DFT results

compound	symmetry	method	result
titanium diarsenide	C2/m, No. 12	r²SCAN	intraband plasma frequency 2.87 eV; root-mean-square Fermi velocity 4.07 ×10⁵ m/s; product of electrical resistivity ρ and carrier mean free path λ 25.9 ×10⁻¹⁶ Ω m²; minimum plasma energy ħω_p 2.21 eV; maximum Drude plasma frequency 3.47 eV; figure of merit ρλ along the optimal transport axis 18.9 ×10⁻¹⁶ Ω m²
Zn4Ca2GeSi3	P-4m2, No. 115	r²SCAN	intraband plasma frequency 4.87 eV; root-mean-square Fermi velocity 9.99 ×10⁵ m/s; product of electrical resistivity ρ and carrier mean free path λ 22.7 ×10⁻¹⁶ Ω m²; minimum plasma energy ħω_p 1.67 eV; maximum Drude plasma frequency 5.85 eV; figure of merit ρλ along the optimal transport axis 16.1 ×10⁻¹⁶ Ω m²
Mo4Ti	R-3m, No. 166	r²SCAN	intraband plasma frequency 5.69 eV; root-mean-square Fermi velocity 6.52 ×10⁵ m/s; product of electrical resistivity ρ and carrier mean free path λ 10.6 ×10⁻¹⁶ Ω m²; minimum plasma energy ħω_p 4.75 eV; maximum Drude plasma frequency 6.10 eV; figure of merit ρλ along the optimal transport axis 9.36 ×10⁻¹⁶ Ω m²
CuRh3La2P4	P-4m2, No. 115	r²SCAN	intraband plasma frequency 4.00 eV; root-mean-square Fermi velocity 4.91 ×10⁵ m/s; product of electrical resistivity ρ and carrier mean free path λ 16.0 ×10⁻¹⁶ Ω m²; minimum plasma energy ħω_p 2.12 eV; maximum Drude plasma frequency 4.67 eV; figure of merit ρλ along the optimal transport axis 11.8 ×10⁻¹⁶ Ω m²
ZnCoZr2	Amm2, No. 38	r²SCAN	intraband plasma frequency 2.56 eV; root-mean-square Fermi velocity 2.18 ×10⁵ m/s; product of electrical resistivity ρ and carrier mean free path λ 18.2 ×10⁻¹⁶ Ω m²; minimum plasma energy ħω_p 1.95 eV; maximum Drude plasma frequency 3.10 eV; figure of merit ρλ along the optimal transport axis 13.3 ×10⁻¹⁶ Ω m²
Al3MoSc2	R-3m, No. 166	r²SCAN	intraband plasma frequency 3.65 eV; root-mean-square Fermi velocity 4.19 ×10⁵ m/s; product of electrical resistivity ρ and carrier mean free path λ 17.1 ×10⁻¹⁶ Ω m²; minimum plasma energy ħω_p 3.25 eV; maximum Drude plasma frequency 4.33 eV; figure of merit ρλ along the optimal transport axis 12.3 ×10⁻¹⁶ Ω m²
Pt5As	C2/m, No. 12	r²SCAN	intraband plasma frequency 3.36 eV; root-mean-square Fermi velocity 3.22 ×10⁵ m/s; product of electrical resistivity ρ and carrier mean free path λ 15.1 ×10⁻¹⁶ Ω m²; minimum plasma energy ħω_p 3.10 eV; maximum Drude plasma frequency 3.60 eV; figure of merit ρλ along the optimal transport axis 13.8 ×10⁻¹⁶ Ω m²
Fe11MoC4	P1, No. 1	r²SCAN	intraband plasma frequency 1.76 eV; root-mean-square Fermi velocity 1.49 ×10⁵ m/s; product of electrical resistivity ρ and carrier mean free path λ 26.2 ×10⁻¹⁶ Ω m²; minimum plasma energy ħω_p 1.67 eV; maximum Drude plasma frequency 1.83 eV; figure of merit ρλ along the optimal transport axis 24.6 ×10⁻¹⁶ Ω m²
HfNi4Ga	F-43m	r²SCAN	intraband plasma frequency 3.17 eV; root-mean-square Fermi velocity 2.95 ×10⁵ m/s; product of electrical resistivity ρ and carrier mean free path λ 15.6 ×10⁻¹⁶ Ω m²
GaPt5Fe4	P4/mmm, No. 123	r²SCAN	intraband plasma frequency 4.70 eV; root-mean-square Fermi velocity 4.84 ×10⁵ m/s; product of electrical resistivity ρ and carrier mean free path λ 11.8 ×10⁻¹⁶ Ω m²; minimum plasma energy ħω_p 3.07 eV; maximum Drude plasma frequency 5.33 eV; figure of merit ρλ along the optimal transport axis 8.83 ×10⁻¹⁶ Ω m²
Co2Zr2Mg	P4/mbm, No. 127	r²SCAN	intraband plasma frequency 2.39 eV; root-mean-square Fermi velocity 1.98 ×10⁵ m/s; product of electrical resistivity ρ and carrier mean free path λ 18.6 ×10⁻¹⁶ Ω m²; minimum plasma energy ħω_p 2.26 eV; maximum Drude plasma frequency 2.46 eV; figure of merit ρλ along the optimal transport axis 17.6 ×10⁻¹⁶ Ω m²
BiAuPd5	P4/mmm, No. 123	r²SCAN	intraband plasma frequency 5.37 eV; root-mean-square Fermi velocity 5.93 ×10⁵ m/s; product of electrical resistivity ρ and carrier mean free path λ 11.7 ×10⁻¹⁶ Ω m²; minimum plasma energy ħω_p 5.06 eV; maximum Drude plasma frequency 5.95 eV; figure of merit ρλ along the optimal transport axis 10.1 ×10⁻¹⁶ Ω m²
Rh2MgSc4	R-3m, No. 166	r²SCAN	intraband plasma frequency 3.19 eV; root-mean-square Fermi velocity 3.19 ×10⁵ m/s; product of electrical resistivity ρ and carrier mean free path λ 17.0 ×10⁻¹⁶ Ω m²; minimum plasma energy ħω_p 2.79 eV; maximum Drude plasma frequency 3.37 eV; figure of merit ρλ along the optimal transport axis 15.7 ×10⁻¹⁶ Ω m²
PdCa2SrN	P4/mmm, No. 123	r²SCAN	intraband plasma frequency 3.52 eV; root-mean-square Fermi velocity 5.17 ×10⁵ m/s; product of electrical resistivity ρ and carrier mean free path λ 22.1 ×10⁻¹⁶ Ω m²; minimum plasma energy ħω_p 3.47 eV; maximum Drude plasma frequency 3.62 eV; figure of merit ρλ along the optimal transport axis 21.6 ×10⁻¹⁶ Ω m²
Pd6FeMn	P4/mmm, No. 123	r²SCAN	intraband plasma frequency 5.50 eV; root-mean-square Fermi velocity 5.14 ×10⁵ m/s; product of electrical resistivity ρ and carrier mean free path λ 10.7 ×10⁻¹⁶ Ω m²; minimum plasma energy ħω_p 5.45 eV; maximum Drude plasma frequency 5.53 eV; figure of merit ρλ along the optimal transport axis 10.4 ×10⁻¹⁶ Ω m²
YGa6Al	P4/mmm	r²SCAN	intraband plasma frequency 6.50 eV; root-mean-square Fermi velocity 8.97 ×10⁵ m/s; product of electrical resistivity ρ and carrier mean free path λ 11.2 ×10⁻¹⁶ Ω m²; minimum plasma energy ħω_p 6.26 eV; maximum Drude plasma frequency 6.94 eV; figure of merit ρλ along the optimal transport axis 9.85 ×10⁻¹⁶ Ω m²
GaInZn4	F-43m, No. 216	r²SCAN	intraband plasma frequency 9.72 eV; root-mean-square Fermi velocity 13.8 ×10⁵ m/s; product of electrical resistivity ρ and carrier mean free path λ 7.47 ×10⁻¹⁶ Ω m²
La5NSe4	I4/mmm, No. 139	r2SCAN+rVV10	intraband plasma frequency 3.81 eV; root-mean-square Fermi velocity 5.62 ×10⁵ m/s; product of electrical resistivity ρ and carrier mean free path λ 19.5 ×10⁻¹⁶ Ω m²; minimum plasma energy ħω_p 2.71 eV; maximum Drude plasma frequency 4.25 eV; figure of merit ρλ along the optimal transport axis 15.7 ×10⁻¹⁶ Ω m²
Zn2Au2Pt	Cmmm, No. 65	r²SCAN	intraband plasma frequency 7.15 eV; root-mean-square Fermi velocity 12.3 ×10⁵ m/s; product of electrical resistivity ρ and carrier mean free path λ 12.1 ×10⁻¹⁶ Ω m²; minimum plasma energy ħω_p 6.53 eV; maximum Drude plasma frequency 8.01 eV; figure of merit ρλ along the optimal transport axis 9.80 ×10⁻¹⁶ Ω m²
Al2ZnIrBa	P4/mmm, No. 123	r²SCAN	intraband plasma frequency 2.72 eV; root-mean-square Fermi velocity 3.89 ×10⁵ m/s; product of electrical resistivity ρ and carrier mean free path λ 27.7 ×10⁻¹⁶ Ω m²; minimum plasma energy ħω_p 2.61 eV; maximum Drude plasma frequency 2.78 eV; figure of merit ρλ along the optimal transport axis 26.8 ×10⁻¹⁶ Ω m²
Au3Ag8Pd	P2/m, No. 10	r²SCAN	intraband plasma frequency 7.10 eV; root-mean-square Fermi velocity 11.7 ×10⁵ m/s; product of electrical resistivity ρ and carrier mean free path λ 11.8 ×10⁻¹⁶ Ω m²; minimum plasma energy ħω_p 6.73 eV; maximum Drude plasma frequency 7.44 eV; figure of merit ρλ along the optimal transport axis 10.9 ×10⁻¹⁶ Ω m²
Ca2CuGe3	Fmmm	r²SCAN	intraband plasma frequency 2.00 eV; root-mean-square Fermi velocity 4.83 ×10⁵ m/s; product of electrical resistivity ρ and carrier mean free path λ 62.2 ×10⁻¹⁶ Ω m²; minimum plasma energy ħω_p 1.56 eV; maximum Drude plasma frequency 2.21 eV; figure of merit ρλ along the optimal transport axis 50.6 ×10⁻¹⁶ Ω m²
Ni6Y5	Cmmm, No. 65	r²SCAN	intraband plasma frequency 3.26 eV; root-mean-square Fermi velocity 3.36 ×10⁵ m/s; product of electrical resistivity ρ and carrier mean free path λ 17.0 ×10⁻¹⁶ Ω m²; minimum plasma energy ħω_p 1.99 eV; maximum Drude plasma frequency 3.86 eV; figure of merit ρλ along the optimal transport axis 12.8 ×10⁻¹⁶ Ω m²
ScHf2Te4	C2/m	r2SCAN+rVV10	intraband plasma frequency 2.40 eV; root-mean-square Fermi velocity 3.67 ×10⁵ m/s; product of electrical resistivity ρ and carrier mean free path λ 33.3 ×10⁻¹⁶ Ω m²; minimum plasma energy ħω_p 1.43 eV; maximum Drude plasma frequency 2.97 eV; figure of merit ρλ along the optimal transport axis 21.3 ×10⁻¹⁶ Ω m²
La2RhPdP2O2	P-4m2	r²SCAN	intraband plasma frequency 3.89 eV; root-mean-square Fermi velocity 5.34 ×10⁵ m/s; product of electrical resistivity ρ and carrier mean free path λ 17.5 ×10⁻¹⁶ Ω m²; minimum plasma energy ħω_p 0.35 eV; maximum Drude plasma frequency 4.76 eV; figure of merit ρλ along the optimal transport axis 11.7 ×10⁻¹⁶ Ω m²
Fe3MnW2	R-3m, No. 166	r²SCAN	intraband plasma frequency 2.17 eV; root-mean-square Fermi velocity 1.79 ×10⁵ m/s; product of electrical resistivity ρ and carrier mean free path λ 20.9 ×10⁻¹⁶ Ω m²; minimum plasma energy ħω_p 1.41 eV; maximum Drude plasma frequency 2.47 eV; figure of merit ρλ along the optimal transport axis 16.6 ×10⁻¹⁶ Ω m²
Pt6RhSb	P4/mmm, No. 123	r²SCAN	intraband plasma frequency 2.64 eV; root-mean-square Fermi velocity 2.02 ×10⁵ m/s; product of electrical resistivity ρ and carrier mean free path λ 15.8 ×10⁻¹⁶ Ω m²; minimum plasma energy ħω_p 2.12 eV; maximum Drude plasma frequency 2.86 eV; figure of merit ρλ along the optimal transport axis 13.6 ×10⁻¹⁶ Ω m²
Zn2YbAs2	P-3m1, No. 164	r²SCAN	intraband plasma frequency 1.06 eV; root-mean-square Fermi velocity 2.67 ×10⁵ m/s; product of electrical resistivity ρ and carrier mean free path λ 146 ×10⁻¹⁶ Ω m²; minimum plasma energy ħω_p 0.61 eV; maximum Drude plasma frequency 1.22 eV; figure of merit ρλ along the optimal transport axis 117 ×10⁻¹⁶ Ω m²
ScPd3Ga2	P63/mmc	r²SCAN	intraband plasma frequency 4.86 eV; root-mean-square Fermi velocity 5.84 ×10⁵ m/s; product of electrical resistivity ρ and carrier mean free path λ 13.1 ×10⁻¹⁶ Ω m²; minimum plasma energy ħω_p 3.52 eV; maximum Drude plasma frequency 5.40 eV; figure of merit ρλ along the optimal transport axis 11.0 ×10⁻¹⁶ Ω m²
NiCo	Cm, No. 8	r²SCAN	intraband plasma frequency 6.55 eV; root-mean-square Fermi velocity 4.55 ×10⁵ m/s; product of electrical resistivity ρ and carrier mean free path λ 7.45 ×10⁻¹⁶ Ω m²; minimum plasma energy ħω_p 6.07 eV; maximum Drude plasma frequency 7.34 eV; figure of merit ρλ along the optimal transport axis 5.56 ×10⁻¹⁶ Ω m²
NiAu2Bi4	R-3m	r2SCAN+rVV10	intraband plasma frequency 5.99 eV; root-mean-square Fermi velocity 8.36 ×10⁵ m/s; product of electrical resistivity ρ and carrier mean free path λ 11.8 ×10⁻¹⁶ Ω m²; minimum plasma energy ħω_p 5.96 eV; maximum Drude plasma frequency 6.01 eV; figure of merit ρλ along the optimal transport axis 11.5 ×10⁻¹⁶ Ω m²
MgCu6Zn6	Immm	r²SCAN	intraband plasma frequency 6.71 eV; root-mean-square Fermi velocity 9.34 ×10⁵ m/s; product of electrical resistivity ρ and carrier mean free path λ 10.7 ×10⁻¹⁶ Ω m²; minimum plasma energy ħω_p 6.50 eV; maximum Drude plasma frequency 7.10 eV; figure of merit ρλ along the optimal transport axis 9.87 ×10⁻¹⁶ Ω m²